Simulation summary

DFT-LDA gives the Ir_Zn defect in trirutile ZnTa₂O₆ (substitution level 1/4) (remark: doubtful: it includes the strain energy of another functional's geometry) a ΔE_sub of 3.63 eV.
HSEsol predicts that the (100) facet of ordered TiTa₀.₅Nb₀.₅N₂ in No. 139 (slab thickness = 6.5 Å) has a WF of 2.62 eV.
DFT (PBEsol) gives a neutral Si vacancy (site 10 of 13) in Ge2Si13C in Cm (32-atom cell) a maximum host-atom displacement Δr_max of 1.966 Å.
r2SCAN+rVV10 gives the Va_Au× defect in YAuBi₂ in No. 123 (32-atom cell, chemical potentials of the pure elements) an E_form of 0.37 eV.